Calculated properties

At the PET-OMat-S (machine-learned potential) level, ordered Rb0.4Na0.6Br (space group C2/m, No. 12) shows a frequency of the lowest Γ-point optical mode (negative values denote imaginary frequencies) of 37.17 1/cm.